{"formula": "clean Mo(110)", "case": "reaction MoO2Cl2 → MoO2Cl2* (between the inhibitors) at a full inhibitor layer of trimethoxy(propyl)silane (bound by Si(nPr)(OMe)3 → SiC5H13O2* + CH2O* + ½ H2; 2.0 per nm²), supercell area of 1.54 nm²", "xc": "r2SCAN+rVV10", "remark": "not checked against measurements; the top may be a constrained point on the way into the layer", "transition-state energy relative to the separated reactants [eV]": -1.06}
{"formula": "glassy InGaZnO₄", "case": "O atom (bonded to 1 Ga and 2 Zn; 2.51 Å from the defect) at an O vacancy (charge +2; the missing O was bonded to 2 In and 2 Zn; nearest metals Zn at 2.1 Å, In at 2.3 Å, In at 2.4 Å, Zn at 2.6 Å and Ga at 3.2 Å)", "xc": "r2SCAN meta-GGA", "remark": "such values missed their lab check; a learned potential made the glass", "¹⁷O quadrupole coupling constant (C_Q) [MHz]": 5.52, "EFG asymmetry parameter η": 0.23}
{"formula": "diamond cubic Si", "sg": "Fd-3m", "case": "interstitial Ca, net spin 0 μB at charge +2 and 1 μB at charge +1", "xc": "HISS", "remark": "this method missed its lab check", "(2+/+) CTL above the VBM [eV]": 1.16, "(2+/+) CTL below the CBM [eV]": 0.26}
{"formula": "adsorbate-free amorphous HfO₂", "case": "reaction [C2H6N]* + HfCl4 → Cl* + [C2H6N]HfCl3* at a full inhibitor layer of (dimethylamino)trimethylsilane (bound by SiMe3(NMe2) → SiC3H9* + C2H6N*; 0.8 per nm²), 10 Pa gas pressure, 1.19 nm² cell", "xc": "transition-state theory on HSE06-D3(BJ)//r2SCAN+rVV10", "remark": "not checked against measurements; a higher saddle may lie on the way; an upper limit; in the adsorbed product the ligand only bridges to the surface; one patch of a glass that a learned potential made; other bonds change too; with estimated vibrations", "log₁₀ of the net reaction rate per surface site (s⁻¹) at 150 °C, side reactions ignored": 4.2, "log₁₀ of the net reaction rate per surface site (s⁻¹) at 250 °C, side reactions ignored": 4.1, "log₁₀ of the net reaction rate per surface site (s⁻¹) at 350 °C, side reactions ignored": 4.1}
{"formula": "the 180° domain wall on (100) in polar orthorhombic (Pca21) ZrO2", "case": "with the tetragonal pattern reversed and the polar layers in register, at +2% biaxial strain across the polar axis", "xc": "r2SCAN meta-GGA", "remark": "not checked against measurements", "γ_DW [mJ/m²]": 352, "coherent wall-motion barrier per step with O passing through the cation plane [mJ/m²]": 13.4, "polarisation change across the domain wall, with oxygen crossing the cation plane [μC/cm2]": 145.1}
{"formula": "α-cristobalite SiO₂(101) at a single-silanol coverage of 4.9 groups/nm²", "case": "etch step (*O)3Si(CF3) + HF(g) → (*O)2SiF(CF3) + *OH (HF breaking the Si-O back bond), in-plane cell area of 1.63 nm²", "xc": "r2SCAN+rVV10", "highest occupied level of the slab relative to the vacuum level before reaction [eV]": -8.40, "E_LUMO − E_vac of the slab before reaction [eV]": -1.66, "change in outward dipole moment per cell from the initial surface to the transition state [e Å]": -0.06}
{"formula": "diamond-cubic germanium", "sg": "Fd3̄m", "case": "substitutional Be dopant, defects of charge -2, ignoring scattering from mobile carriers", "xc": "PBEsol (partly with r2SCAN force constants) + T-matrix and Boltzmann transport", "remark": "the same calculation in r2SCAN missed its lab check on dopants that give free carriers; from a small supercell, whose images affect the defect strongly; the host's gap nearly or wholly closes in this functional", "defect density required to reduce the lattice thermal conductivity by 10% at 300 K [per cm³]": 3.8e+19, "defect density required to reduce the lattice thermal conductivity by 50% at 300 K [per cm³]": 5.7e+20}
{"formula": "zincblende gallium(III) arsenide", "sg": "F4̄3m", "case": "Cr-for-Ga substitution, defect density 1e20 cm-3, -1 charge state, 4 unpaired spins, electron-phonon scattering not included", "xc": "HSE06 (partly with r2SCAN force constants) + T-matrix and Boltzmann transport", "remark": "the same calculation in r2SCAN missed its lab check on dopants that give free carriers; the defect's scattering is probably a little low; leaves out scattering by the defect's spin or reorientation; rough, as its electronic state depends on the k-points", "⟨τ_ph-def⁻¹⟩ at 0.5 THz [ns⁻¹]": 0.87, "⟨τ_ph-def⁻¹⟩ at 1 THz [ns⁻¹]": 89, "⟨τ_ph-def⁻¹⟩ at 1.5 THz [ns⁻¹]": 93, "⟨τ_ph-def⁻¹⟩ at 2 THz [ns⁻¹]": 88, "⟨τ_ph-def⁻¹⟩ at 3 THz [ns⁻¹]": 46, "⟨τ_ph-def⁻¹⟩ at 4 THz [ns⁻¹]": 7.2}
{"formula": "bare Cu(100)", "case": "ordered monolayer of the carboxylic acid C9H18O2 (R-COOH → RCOO* + ½ H2, R = octyl), 3.94 molecules per nm², 1 per cell", "xc": "optB88-vdW on rev-vdW-DF2 geometries", "remark": "not checked against measurements", "average reaction energy per adsorbate (uncoated surface and gas as reference, negative = favourable) [eV]": -1.90}
{"formula": "ion-pair production in the gas phase (e + CFBrI₂ → CFI₂⁺ + Br⁻ + e)", "xc": "PBE0-D3(BJ)//ωB97X-D3(BJ)", "remark": "not checked against measurements", "E_th (thermochemical, 0 K) [eV]": 6.82}
{"formula": "acid hydrolysis of the Ta–O bond in the Ta₂O₅ cluster model TaO(OH)₂-OTaO(OH)₂ by aqueous H₃O⁺", "case": "no further explicit waters, etchant at 1 mol/L, hydrolysis", "xc": "ωB97M-V/C-PCM//B3LYP-D4", "remark": "this method missed its lab check; the metal has fewer neighbors than in many solids, so may react far more easily than its film; the metal may hold too few waters; with so few waters the separated reactants lie too high, so the etchant seems too reactive; ωB97M-V's barriers on metals are below measured ones; forms with a further bridge, which can be much lower, were left out", "maximum Gibbs energy rise from the reactants or any minimum to a later transition state at 25 °C [kJ mol⁻¹]": 108.5, "log10 of the pseudo-first-order Eyring rate constant per bond in s⁻¹ at 25 °C and 1 mol/L etchant": -6.2}
{"formula": "single Rh atom on free-standing monolayer 1H-MoSe₂ with a V_MoSe3 vacancy complex (one Mo and three neighbouring Se, cut from the upper face)", "case": "in its adsorbed configuration, reached from the upper face", "xc": "r2SCAN+rVV10", "remark": "this method missed its lab check", "signed height from the midplane of the layer, positive above [Å]": 0.05}
{"formula": "isolated system of one neutral copper atom and one neutral yttrium atom", "case": "lowest state found, E(AB) − E(A) − E(B)", "xc": "scalar-relativistic CCSD(T)", "remark": "not checked against measurements; less sure, as one determinant describes the pair poorly", "E_int at R = 0.9 Å [eV]": 184.9, "E_int at R = 1 Å [eV]": 113.8, "E_int at R = 1.1 Å [eV]": 71.45, "E_int at R = 1.2 Å [eV]": 45.10, "E_int at R = 1.3 Å [eV]": 28.44, "E_int at R = 1.4 Å [eV]": 17.92}
{"formula": "interstitial H near the interface of Si₃N₄ with Al₀.₂₅Ga₀.₇₅N of either polarity", "case": "3.6 Å into the Al0.25Ga0.75N from interface 1, the metal face, (0001), of Al0.25Ga0.75N against Si3N4, bonded to 1 N at charge +1, bonded to 1 Al + 2 Ga at charge -1", "xc": "HSE06 hybrid DFT", "remark": "one site in one model; shallow levels aren't counted; its depth differs with its charge", "stable charge state at the VBM of Al₀.₂₅Ga₀.₇₅N [e]": 1, "thermodynamically stable charge state at E_F = E_CBM in Al₀.₂₅Ga₀.₇₅N [e]": -1}
{"formula": "4H-silicon carbide", "sg": "P6₃mc", "case": "Ru in an interstitial position, minimum-energy geometry along the jump path", "xc": "DFT (PBEsol)", "remark": "a rival form or path lies close; not checked against measurements", "lowest principal elastic dipole moment at charge +2 and E_F = E_v (positive sign: defect expands the lattice) [eV]": 4.8, "elastic dipole P_mid (intermediate eigenvalue, positive for outward expansion of the crystal), charge +2, E_F = VBM [eV]": 21.1, "maximum principal elastic dipole, charge +2, E_F − E_VBM = 0 (positive for expansion) [eV]": 21.1}
{"formula": "acid dissociation [Si(C₆H₆O₇)(OH)₃]⁻ ⇌ [Si(C₆H₅O₇)(OH)₃]²⁻ + H⁺ in aqueous solution", "case": "ligand, in any protonation state: citrate", "xc": "ωB97M-V/SMD//B3LYP-D4 with 12 explicit outer waters", "remark": "this method missed its lab check; the method's mean absolute error on like measurements is 1.6 log units", "pK_a at 25 °C": 2.5, "Δ_rG° at 25 °C [kJ mol⁻¹]": 14.4}